Simulation summary

- freestanding (011)-oriented Hf$_{0.5}$Zr$_{0.5}$O$_{2}$ thin film 8 cation layers thick, cut from the ferroelectric orthorhombic Pca2_1 phase, polar along c, Hf and Zr ordered in alternate layers, after adsorption of 3 HCl on each face of the 37 Å² cell: r²SCAN+rVV10 (remark: not checked against measurements; includes the effect of the field from its faces' net charge; it may have no barrier to the lower form; only metastable) surface excess stress per side of the slab, parallel to the 5.25 Å cell axis (negative if compressive) -4.00 N/m, surface excess stress per side of the slab, at right angles to the 5.25 Å cell axis (negative if compressive) -3.92 N/m, per-face excess shear stress magnitude along the 5.25 Å cell vector 0.53 N/m